Simulation summary

Q: What does HSE06 give for the vacancy-H pair (V_B–Hᵢ) in zinc-blende boron nitride (charge -1, spin 1/2, about Cs symmetry, nucleus: N with 3 B at 1.48 to 1.50 Å, 2.77 Å from the atom with the most spin, mean of 2 alike)?
A: The ¹⁴N isotropic hyperfine coupling constant is 9.30 MHz, the ¹⁴N anisotropic hyperfine constant b (A∥ = a + 2b) is 4.36 MHz, the CQ(¹⁴N) is -2.43 MHz, the asymmetry parameter of the electric-field-gradient (EFG) tensor is 0.07, the Voronoi spin population of the atom is 0.075 electrons and the l = 0 projected spin population in the atom's PAW sphere is 0.004 electrons.

Q: What does r2SCAN+rVV10 give for rhombohedral antimony telluride (R3̄m) (tetradymite structure, in tension along [10-10], other stresses relaxed) (remark: past the first instability in r2SCAN+rVV10)?
A: The smallest Christoffel matrix eigenvalue ρv² over all directions at 7.5% tensile strain is 8.5 GPa, the smallest Christoffel matrix eigenvalue ρv² over all directions at 10% tensile strain is 4.9 GPa, the smallest Christoffel matrix eigenvalue ρv² over all directions at 12.5% tensile strain is 3.2 GPa and the smallest Christoffel matrix eigenvalue ρv² over all directions at 22.5% tensile strain is 3.8 GPa.

Q: What does HSE06 give for a C vacancy near the interface of SiO2 on 4H-SiC(1-100) (0.2 Å into the 4H-SiC from interface 1, at a site bonded to 1 O + 3 Si) (remark: one site in one model; one charge is only metastable; the defect moves or rebonds away from this site; its rebonding leaves an atom further out short of a bond; this method missed its lab check)?
A: The Fermi level above the 4H-SiC VBM at which charge states +2 and +1 have equal formation energy is -0.27 eV, the (+2/+1) level below EC of 4H-SiC is 3.40 eV, the trap energy ET − EV for the +2/+1 transition, with respect to the a-SiO₂ valence band is 1.88 eV, the CTL (+2/+1) depth below the a-SiO₂ CBM is 5.59 eV, the Fermi level above the 4H-SiC VBM at which charge states 0 and -1 have equal formation energy is 3.81 eV and the (0/-1) level below EC of 4H-SiC is -0.67 eV.

Task: estimate the transition-state theory on HSE06-D3(BJ)//r2SCAN+rVV10 with a ωB97M-V cluster correction result for the reaction O-B(OEt)2* + H2O → O-B(OH)(OEt)* + EtOH (co-reactant's ligand exchange; following O-H* + B(OEt)3 → O-B(OEt)2* + EtOH; the grafted B is bonded to one O of the surface) on SiO₂(101) (α-cristobalite, 4.9 single silanols/nm²) (1.63 nm² cell) (remark: r2SCAN+rVV10 missed its lab check on barriers; the products lie above the transition state).
Answer: base-10 logarithm of the forward reaction rate constant (s⁻¹) from the adsorbed complex at 300 °C 4.9 and base-10 logarithm of the forward reaction rate constant (s⁻¹) from the adsorbed complex at 400 °C 5.9

Task: estimate the RPBE on r2SCAN geometries result for Na at the W position (Na_W) in cubic tungsten mononitride (Pm3̄m) (rich limits set by the pure elements or spontaneous vacancies, ignoring other compounds) (remark: not checked against measurements).
Answer: Na impurity formation energy in the W-rich limit, referenced to bulk Na 3.52 eV and Na impurity formation energy in the N-rich limit, referenced to bulk Na 3.04 eV

Q: What does PBEsol give for Ir on Al's site in wurtzite AlN (P63mc) (charge -1, 3 unpaired electrons)?
A: The minimum principal value of the onsite force-constant tensor Φii of the iridium atom is 7.7 eV/Å², the intermediate principal value of the onsite force-constant tensor Φii of the iridium atom is 7.7 eV/Å² and the largest eigenvalue of the on-site force-constant matrix of Ir is 12.7 eV/Å².

Task: estimate the RPBE at r2SCAN's lattice result for the B-Mn pair (B_Ga–Mn_Ga) in hexagonal gallium nitride (charge +1, C1 symmetry, local vibrational mode: the 2nd highest of 10) (remark: may lie within the host's longitudinal optical band).
Answer: harmonic vibrational frequency 753 1/cm

Task: estimate the DD-PBE0 on HSE06 geometries result for C on Si's site next to Ti on Si's site in 4H-SiC (P63mc) (4H polytype, charge -1, spin 1/2, on the quasi-cubic site of Si and the quasi-cubic site of Si, about C1 symmetry, nucleus: Si with 4 C at 1.83 to 1.90 Å, 3.03 Å from the atom with the most spin).
Answer: Voronoi spin population of the atom 0.011 electrons

Task: estimate the G0W0@ωB97X-D3(BJ)//ωB97X-D3(BJ) result for gaseous CHF2CF2CH2F (name: 1,1,2,2,3-pentafluoropropane) (remark: not checked against measurements).
Answer: electron binding energy of occupied level 11, numbered downward from the highest with degenerate levels taken together 20.1 eV, electron binding energy of occupied level 12, numbered downward from the highest with degenerate levels taken together 20.4 eV, electron binding energy of occupied level 13, numbered downward from the highest with degenerate levels taken together 22.2 eV, electron binding energy of occupied level 14, numbered downward from the highest with degenerate levels taken together 24.5 eV, electron binding energy of occupied level 15, numbered downward from the highest with degenerate levels taken together 26.5 eV and electron binding energy of occupied level 16, numbered downward from the highest with degenerate levels taken together 38.4 eV

Task: estimate the HSE06 result for La on Al's site next to interstitial O in α-Al2O3 (R-3c) (charge -1, spin 1/2, about C1 symmetry, nucleus: O with 4 Al at 1.82 to 2.02 Å, 3.9 Å from the atom with the most spin) (remark: this charge is never the stable one).
Answer: ¹⁷O Fermi contact term -15.6 MHz, ¹⁷O anisotropic HFCC A_aniso (A∥ = A_iso + 2A_aniso) -4.22 MHz, eQV_zz/h at the ¹⁷O nucleus 2.17 MHz, asymmetry parameter of the electric-field-gradient (EFG) tensor 0.71, Voronoi spin population of the atom 0.022 electrons and l = 0 projected spin population in the atom's PAW sphere 0.002 electrons

Q: What does LAK with a full core hole on r2SCAN geometries give for an O atom (neighbours Zn at 1.91 Å (which has 4 O), In at 2.09 Å (5 O), In at 2.11 Å (5 O); 2.46 Å from the defect) at an O vacancy (charge 0; the missing O was bonded to 2 In and 1 Ga; nearest metals Ga at 1.5 Å, In at 1.7 Å, In at 2.5 Å, Ga at 2.8 Å and Zn at 3.1 Å) in non-crystalline In–Ga–Zn oxide with [In]:[Ga]:[Zn] = 2:3:1 (remark: such values missed their lab check; a learned potential made the glass)?
A: The O K-edge NEXAFS onset shift referenced to the same atom without the defect is 0.09 eV and the centre-of-gravity shift of the O K-edge absorption spectrum with respect to the same atom in the defect-free cell is -0.19 eV.

Q: What does rev-vdW-DF2 give for a cluster of 2 niobium atoms on an octahedrally coordinated (1T) HfS₂ monolayer (lowest form found, unreacted with the surface) (remark: the same calculation in r2SCAN+rVV10 missed its lab check; the program warned about an electronic state)?
A: The Eb/n relative to isolated gas-phase atoms (positive = bound) is 5.18 eV.